Ca2WInO6 (Fm-3m), on the lattice of Ba2WInO6 by LDA (remark: doubtful: the average over energy may be far from the value at the Fermi level itself, and can even change the other way) => average DOS within approximately ±0.2 eV of the Fermi level 0.732 states/eV per atom